LaIr$_2$SnSb [P4/nmm], (100) facet, 6.6 Å thin film by r²SCAN => ⟨d$_{NN}$⟩ 2.691 angstrom, slab thickness d between the centres of the outermost atoms 4.968 angstrom, minimum nearest-neighbour distance 2.532 angstrom
InGa3N3As [Cm], (010) surface, 3.5 Å film by r²SCAN => ⟨d$_{NN}$⟩ 1.932 angstrom, slab thickness d between the centres of the outermost atoms 4.028 angstrom, minimum nearest-neighbour distance 1.824 angstrom
LiLuTe$_2$ [P$\bar{3}$m1], (11$\bar{2}$0) facet, 8.4 Å thin film by HSE => ⟨d$_{NN}$⟩ 2.847 angstrom, slab thickness d between the centres of the outermost atoms 6.844 angstrom, minimum nearest-neighbour distance 2.770 angstrom
GeS$_2$ [Fdd2], (100) facet, 6.4 Å thin film by r²SCAN => ⟨d$_{NN}$⟩ 2.152 angstrom, slab thickness d between the centres of the outermost atoms 5.985 angstrom, minimum nearest-neighbour distance 2.062 angstrom
α-Rb$_2$Te, (001) facet, 10.9 Å thin film by HSE => ⟨d$_{NN}$⟩ 3.537 angstrom, slab thickness d between the centres of the outermost atoms 8.964 angstrom, minimum nearest-neighbour distance 3.484 angstrom
SrS2 [C2/c], (010) surface, 6.7 Å film by HSE => ⟨d$_{NN}$⟩ 2.379 angstrom, slab thickness d between the centres of the outermost atoms 5.383 angstrom, minimum nearest-neighbour distance 2.108 angstrom
Ti$_6$In$_2$N [Fm$\bar{3}$m], (111) facet, 4.8 Å thin film by r²SCAN => ⟨d$_{NN}$⟩ 2.238 angstrom, slab thickness d between the centres of the outermost atoms 2.947 angstrom, minimum nearest-neighbour distance 2.029 angstrom
PbSnSTe [P21/m], (010) surface, 8.6 Å film by HSE => ⟨d$_{NN}$⟩ 2.736 angstrom, slab thickness d between the centres of the outermost atoms 6.808 angstrom, minimum nearest-neighbour distance 2.580 angstrom
Fe$_2$CoNi$_4$ [R3m], (11$\bar{2}$0) facet, 3.7 Å thin film by GGA-PBEsol => ⟨d$_{NN}$⟩ 2.329 angstrom, slab thickness d between the centres of the outermost atoms 2.365 angstrom, minimum nearest-neighbour distance 2.207 angstrom
La$_2$Cu$_2$O$_5$ [Pbam], (100) facet, 5.4 Å thin film by r²SCAN => ⟨d$_{NN}$⟩ 2.018 angstrom, slab thickness d between the centres of the outermost atoms 5.973 angstrom, minimum nearest-neighbour distance 1.897 angstrom
BiSb3SeTe5 [Cm], sheet, 1 layer by r2SCAN+D3(BJ) => ⟨d$_{NN}$⟩ 2.935 angstrom, vertical distance between the top and bottom atoms 7.518 angstrom, a-axis length 4.251 angstrom, b-axis lattice constant 7.365 angstrom
Au$_5$Ag$_2$Al [Pbam], (100) facet, 5.6 Å thin film by GGA-PBEsol => ⟨d$_{NN}$⟩ 2.634 angstrom, slab thickness d between the centres of the outermost atoms 4.366 angstrom, minimum nearest-neighbour distance 2.535 angstrom